Calculated properties

| compound | space group | system | functional | remark | result |
|---|---|---|---|---|---|
| InGaZnO4 in a low-density amorphous state at 5.53 g/cm³ | - | O atom (bonded to 4 In; 3.35 Å from the defect) at an O vacancy holding one H (charge -1; as H on metal; the missing O was bonded to 2 In and 1 Zn; nearest metals Zn at 1.7 Å, In at 1.7 Å, In at 2.3 Å, Zn at 3.2 Å and In at 3.3 Å) | LAK on r2SCAN geometries | such values missed their lab check; a learned potential made the glass; metals trap two of the electrons, and in HSE06 such forms are almost never as stable as charge +1 | ¹⁷O quadrupolar coupling constant C_Q -1.74 MHz |
| B2(ads) → 2 B(ads) on mixed-terminated (Co/Si) CoSi(100) | - | - | optB88-vdW//rev-vdW-DF2 | not checked against measurements; the surface itself rearranges | energy of reaction with all species adsorbed separately 1.82 eV |
| gas-phase dissociative ionization e⁻ + GaMe2(SiH3) → GaMe2 + SiH3⁺ + 2 e⁻ | - | - | r2SCAN-D4//ωB97X-D3(BJ) | not checked against measurements | thermochemical threshold at 0 K 11.12 eV |
| polar o-phase (Pca21) HfO2 (111) film with 5 layers of metal ions and vacuum on both sides | - | spontaneous polarization along c, positive termination takes up 1 OH⁻ and negative termination 1 H⁺, both per 45 Å² | r2SCAN+rVV10 | not checked against measurements | film-center polar displacement along the bulk polar direction divided by the bulk polar displacement 103 %; in-plane polar displacement of cations relative to anions at the film centre (magnitude) 0.234 Å; polar displacement of cations relative to anions at the film center, toward the positive surface 0.180 Å |
| amorphous Ga-Zn oxide (Ga:Zn = 1:1) | - | Zn atom (neighbours O at 1.92, 1.93 and 2.00 Å; H at 1.67 Å; nearest metal Zn at 2.69 Å; 1.67 Å from the defect) at interstitial H (charge 0; as H on metal; nearest metals Zn at 1.7 Å, Zn at 1.9 Å, Ga at 3.1 Å, Zn at 3.4 Å and Ga at 3.6 Å) | LAK on r2SCAN geometries | a learned potential made the glass; the structure isn't a minimum in HSE06; this form is never the stable one in HSE06 | integrated s spin density within the atom's PAW sphere 0.008 electrons; on-site p spin magnetisation within the PAW radius 0.029 electrons; l = 2 spin population in the atom's PAW augmentation sphere 0.056 electrons |
| Sn in place of Ti at the 180° domain wall on (100) in tetragonal PbTiO3 | - | with a and b clamped to SrTiO3, charge 0, defect at (0.5, 0.5, 0.5) of the non-polar parent's cell, one defect per 65 Å² of wall | PBEsol on r2SCAN+rVV10 geometries | not checked against measurements | defect binding energy at the domain wall, where positive values favour binding 0.099 eV; absolute domain-to-domain energy difference of the defect 0.001 eV |
| gaseous GeHMe3⁺ | - | doublet, cation of: trimethylgermane | ωB97X-D3(BJ) | - | q_Hirshfeld(Ge) 0.55 e; charge from Hirshfeld population analysis on the lone H bound to the central Ge -0.01 e; least positive Hirshfeld (stockholder) charge on one coordinated methyl group 0.07 e; maximum Hirshfeld charge on a single methyl ligand 0.32 e; Hirshfeld spin density on Ge 0.20; unpaired spin population on the terminal H of the central Ge from Hirshfeld analysis 0.02 |
| MgPt5P | P4/mmm, No. 123 | r2SCAN-optimized geometry | r2SCAN with spin–orbit coupling | - | ballistic conductance per unit area across the (001) plane 0.408 ×10¹⁵ S/m²; ballistic conductance per unit area across the (100) plane 0.457 ×10¹⁵ S/m²; ballistic conductance per unit area across the (110) plane 0.469 ×10¹⁵ S/m²; ballistic conductance per unit area across the (101) plane 0.454 ×10¹⁵ S/m²; ballistic conductance per unit area across the (111) plane 0.466 ×10¹⁵ S/m² |
| bare α-quartz SiO2(0001), closed by siloxane bridges | - | recoil ejection of O from the surface, kick 25° from the outward normal at a random open azimuth to the O atom, which has 2 O-Si bonds to the surface and is outermost, 1.44 nm² cell at 0 K | r2SCAN molecular dynamics | not checked against measurements; from the kinematics of one elastic head-on hit from behind, so not a sputtering threshold | minimum He projectile energy E_min for the threshold recoil 17.1 eV; minimum Ne projectile energy E_min for the threshold recoil 11.1 eV; minimum Ar projectile energy E_min for the threshold recoil 13.4 eV; minimum Kr projectile energy E_min for the threshold recoil 20.4 eV; minimum Xe projectile energy E_min for the threshold recoil 28.3 eV; minimum incident electron energy to transfer the threshold recoil energy 74.6 keV |
| near-interface oxygen vacancy in a-SiO2/a-InGaZnO4, structural model 2 | - | d_int = 5.7 Å (in a-SiO2, from interface #2) | hybrid DFT (HSE06) | one site in one model; one charge is only metastable; this method missed its lab check | E_t − E_v (+2/+1), a-InGaZnO4 2.80 eV |
| reaction Se(NH2)(g) → Se(g) + NH2(g) | - | - | CCSD(T)//ωB97X-D3(BJ) | not checked against measurements | energy required to break the bond at T = 0 K 2.65 eV |
| reaction Ir(acac)(CO)* → Ir(acac)* + CO* on Ir(211) | - | acac: acetylacetonate | r2SCAN+rVV10//rev-vdW-DF2 | the same calculation in rev-vdW-DF2 missed its lab check | E_TS − E_IS, with the adsorbed reactant as initial state 0.15 eV |
| half-monolayer (2×1) phase of O in triply coordinated sites on Mo(110) | - | surface Mo atom (bonded to 2 O and 10 Mo, and to O of the adsorbate; 1.1 Å below the adsorbate-free surface's top heavy atom) beside intact adsorbed W(CO)6, adsorbate coverage of 0.89 per nm² | r2SCAN+rVV10 | at best metastable, as a reacted form is lower | minimum Mo–O bond length 2.04 Å; longest Mo-O bond distance 2.06 Å; minimum Mo–Mo bond length 2.61 Å; Mo-Mo bond length (max) 3.20 Å; substrate–adsorbate bond distance d(Mo–O) 2.58 Å |
| aqueous cleavage of the Ge-S bond of Ge(OH)3-SGeH3 (a cluster model of sulfur-passivated germanium) by acid hydrolysis with H3O⁺ | - | with 3 extra explicit water molecules and 1 M etchant, via an associative route | PBE0-D3(BJ)/SMD//B3LYP-D4 | this method missed its lab check; probably too high, as the hydronium must stay beside the bond | effective activation Gibbs energy at 25 °C (maximum rise above the lowest preceding minimum, reactants included) 100.0 kJ mol⁻¹; log10(k_Eyring/s⁻¹) per bond at 25 °C with 1 mol/L etchant -4.7 |
| freestanding ZrO2 membrane with (010) faces and 6 cation layers, derived from the antipolar orthorhombic Pbca polymorph | - | clean surfaces, biaxial strain ε = -3%, indices of the 10.1 × 5.3 × 5.1 Å bulk cell | one-shot HSE06 on r2SCAN+rVV10 orbitals and geometries | this method missed its lab check; the k-mesh can miss a band edge | mean bulk-based ionization potential (IP) of the top and bottom surfaces 8.73 eV |
| gaseous RhF2 | - | name: rhodium difluoride | ωB97X-D3(BJ) | - | distance from central Rh to ligand F 1.848 Å; angle F-Rh-F 180 deg |
| Sb-doped SiGe (F-43m, 7.3×10²⁰ cm⁻³, 3.12% of Si sites substituted) | - | non-SOC calculation, ordered alloy host at its undoped r2SCAN lattice constants, periodic neutral impurity array | HSE06 on r2SCAN geometries | not checked against measurements | E_F − E_C (undoped host with the same number of electrons in jellium) 0.244 eV |
| a-In-Zn-O (cation ratio In:Zn = 2:1) | - | O atom (bonded to 2 In and 2 Zn; 3.67 Å from the defect) at interstitial H (charge -1; as a hydroxyl; nearest metals Zn at 2.6 Å, In at 2.7 Å, In at 2.8 Å, Zn at 2.9 Å and In at 3.1 Å) | HSE06 on r2SCAN geometries | such values missed their lab check; a learned potential made the glass; it may ionize in a larger cell; metals trap two of the electrons, and in HSE06 such forms are almost never as stable as charge +1 | ¹⁷O quadrupolar coupling constant C_Q -2.97 MHz |
| a-In–Ga–Zn–O with cation ratio In:Ga:Zn = 3:2:1 | - | O atom (bonded to 4 In at 2.12 to 2.30 Å), non-defective cell, melt-quench realization 2 | DFT (r2SCAN) | such values missed their lab check; a learned potential made the glass | ¹⁷O quadrupolar coupling constant C_Q -2.23 MHz; quadrupole asymmetry parameter η 0.41 |
| wurtzite AlN | P63mc | Ge on N's site, in its lowest form at each charge | hybrid DFT (HSE06) | not checked against measurements | lowest principal elastic dipole moment at charge 0 (positive sign: defect expands the lattice) 20.3 eV; P_2 (q = 0), elastic dipole tensor eigenvalue with P_1 ≤ P_2 ≤ P_3 (positive for expansion) 25.7 eV; P_1 in the 0 charge state (elastic dipole principal values ordered P_1 ≥ P_2 ≥ P_3, positive for dilatation of the crystal) 27.1 eV |
| SiH2Cl2 adsorbed on Si(100)-(2×1), with one OH and one H on each dimer, and every OH on the same side of the row | - | coverage 0.85 per nm², intact | RPBE-D3//r2SCAN+rVV10 | not checked against measurements | adsorption energy (negative if bound) -0.41 eV |
| NH3-induced Ge-H cleavage in GeH(GeH3)2-H (Ge cluster model, aqueous) | - | with 3 extra explicit water molecules and 1 M etchant, via a direct route with no adduct, other than the lowest route identified | ωB97M-V/C-PCM//B3LYP-D4 | this method missed its lab check; ωB97M-V's barriers for Ge and SiGe are far above those from measured etch rates | effective activation Gibbs energy at 25 °C (maximum rise above the lowest preceding minimum, reactants included) 195.5 kJ mol⁻¹ |
| antipolar Pbca ZrO2 with a cation-site Si fraction of 6.25% and an uncompensated O-site vacancy fraction of 1.56% | - | zero pressure, one Zr30Si2O63 SQS | DFT (r2SCAN) | not checked against measurements | E − E_Pca2_1 22.3 meV per formula unit |
| amorphous SiCN:H with a hydrogen content of 39 at.% (simulation cell Si36N22C28H54) | - | reaction Si-N + HBr → Si-Br + H-N of one molecule with one Si-N bond, one representative 1.77 Å bond, attacked Si coordinated by 3 N and 1 C, leaving N by 3 Si at 118° and 122° to that bond | r2SCAN+rVV10 | the glass is a bond-switching model; the highest of 2 saddles; rough, as the saddle's unstable mode wasn't resolved | zero-point energy correction to the transition-state energy relative to the free gas and the empty glass 0.14 eV |
| CH* on Ni/Si-terminated NiSi(111) with Si* preadsorbed at 7.8 nm⁻² | - | slab area 1.16 × 10⁻¹⁴ cm² per cell | optB88-vdW//rev-vdW-DF2 | the same calculation in rev-vdW-DF2 missed its lab check on clean surfaces; the surface itself rearranges | formation energy with CH4(g) and H2(g) as reference states 0.66 eV; change in adsorption energy relative to the clean surface (positive = weaker binding) -0.30 eV |
| otherwise uncovered silicon (001) surface with 2×1 periodicity | - | reaction H* + H* → H2(g) (recombinative desorption) at neighbouring atoms of two dimers in one row (Ge-H and Ge-H), slab model with a 2.36 nm² lateral cell | transition-state theory on RPBE//r2SCAN+rVV10 | r2SCAN+rVV10 missed its lab check on barriers; a state with two lone dangling bonds may have a lower, spin-polarized form | log10 of the rate coefficient for crossing the barrier, in s⁻¹, at 400 °C 2.9; log10 of the rate coefficient for crossing the barrier, in s⁻¹, at 600 °C 5.3; log10 of the rate coefficient for crossing the barrier, in s⁻¹, at 800 °C 6.8; log10 of the rate coefficient for crossing the barrier, in s⁻¹, at 1000 °C 7.8 |
| gaseous Ga(NH2) | - | name: amidogallium | ωB97M-V//ωB97X-D3(BJ) | - | E(cation//cation) − E(cation//neutral) -0.60 eV |
| the gas-phase dissociative ionization e⁻ + ZrCl3(NH2) → ZrCl3 + NH2⁺ + 2 e⁻ | - | - | CCSD(T)//ωB97X-D3(BJ) | not checked against measurements | thermochemical threshold at 0 K 15.40 eV |
| hydrogen interstitial solute in the (103)[010] symmetric tilt grain boundary of WSi2 with the C11b structure | - | one segregated atom for every 1.00 nm² of boundary | RPBE | not checked against measurements | E_seg at the most stable site, relative to a bulk WSi2 interstitial site (negative = bound) -0.19 eV |
| inner-sphere complexation of [SnCl2(H2O)4]²⁺ with Cl⁻ in water to give [SnCl3(H2O)3]⁺ and H2O | - | - | LC-ωPBE-D3(BJ)/SMD//B3LYP-D4 with no outer waters | the same calculation in ωB97M-V/SMD missed its lab check; the method's mean absolute error on like measurements is 8.8 log units | log₁₀ K_bind (25 °C) 18.1 |
| amorphous In-Zn oxide (In:Zn = 1:3) | - | O atom (neighbours Zn at 1.94 Å (which has 4 O), Zn at 1.97 Å (4 O), Zn at 2.00 Å (4 O), In at 2.21 Å (4 O); 2.72 Å from the defect) at an O vacancy (charge +1; the missing O was bonded to 2 In and 2 Zn; nearest metals In at 1.8 Å, Zn at 2.3 Å, In at 2.6 Å, Zn at 3.2 Å and Zn at 3.3 Å) | LAK on r2SCAN geometries | a learned potential made the glass; it may ionize in a larger cell; this form is never the stable one in HSE06 | integrated s spin density within the atom's PAW sphere 0.007 electrons; on-site p spin magnetisation within the PAW radius 0.061 electrons |
| initially bare diamond(100), with symmetric dimers (2×1), after adsorbing 4.0 F per nm² | - | reaction 1/2 F2(g) → F(surface), 1.01 nm² cell | r2SCAN+rVV10 | this method missed its lab check on metals; r2SCAN+rVV10's magnetism here may be an artefact | mean ΔE_rxn from zero up to this coverage -3.97 eV; mean reaction energy between 2.0 nm⁻² and this coverage -3.97 eV |